| formula | symmetry | case | functional | remark | result | lab value |
|---|---|---|---|---|---|---|
| BaLuO6I | P312, no. 149 | - | MACE-MPA-0 (machine-learned potential) | - | elastic constant C44 29.11 GPa; Poisson's ratio (Hill average) 0.299; longitudinal speed of sound in a polycrystal 4.486 km/s; transverse speed of sound in a polycrystal 2.403 km/s; elastic Debye temperature 309.9 K | - |
| MoTiSe2Te2 | P2/m, no. 10 | - | LDA (VWN) | - | calculated band gap 0.00 eV | - |
| BiSbIn2S6 | Pm, no. 6 | - | r2SCAN | - | mean electron effective mass 0.32 m_e | - |
| Rb3Sc2AlSb3H3 | R3, no. 146 | - | r²SCAN+SOC | - | calculated band gap 1.75 eV | - |
| Rb2CdGeS4 | I-4 | - | PBEsol | - | bulk modulus 27 GPa | - |
| BeCdSe2 | Pmc2_1, no. 26 | - | r2SCAN | - | hole mass (harmonic mean over directions) 0.434 m_e | - |
| Cd2Mg2SSe3 | P3m1, no. 156 | - | rMS-RPBEl | - | calculated band gap 1.65 eV | - |
| Ti2Ni2InBi | I-42d, no. 122 | - | vdW-DF3-opt2 | doubtful | mean electron effective mass 0.78 m_e | - |
| Zn3S2Se | R3m, no. 160 | +4.5% biaxial strain parallel to (0001) | SevenNet-l3i5+D3(BJ) (machine-learned potential) | - | volume 21.8 Å³/atom | - |
| ScMnNi2 | P4/mmm, no. 123 | - | SevenNet-0 (machine-learned potential) | doubtful: it relaxed to a cell whose proportions differ from the given one's by over 8% | volume 14.0 Å³/atom | - |
| MgSnTe2 | R-3m, no. 166 | under 0.5 GPa | OFR2 | - | calculated band gap 0.00 eV | - |
| InGa4P5 | R3m, no. 160 | - | PBEsol | - | elastic constant C13 40.05 GPa; elastic constant C33 165.3 GPa; elastic constant C44 41.26 GPa; Poisson's ratio (Hill average) 0.254; Vickers hardness (empirical estimate) 7.086 GPa; longitudinal speed of sound in a polycrystal 5.747 km/s | - |
| Heusler Co2MnGa | - | +1.6% axial strain along [110] at fixed cross-section | LDA+SOC | - | density of states within about 0.2 eV of the Fermi level 0.606 states/eV per atom; largest spin moment on one atom 2.616 μB; largest orbital moment on one atom, in size 0.019 μB | unstrained Co2MnGa (L21, Fm-3m): ordered moment = 3 μB (for Mn) |
| Al5BiAs2Se3 | Pmm2, no. 25 | - | LDA | - | mean electron effective mass 0.15 m_e | - |
| MgZn3S4 | P-43m, no. 215 | -1.5% biaxial strain parallel to (001) | LDA | - | volume 19.1 Å³/atom | - |
| BaPdBiO6 | P312, no. 149 | - | LDA | - | formation energy -1.47 eV/atom | - |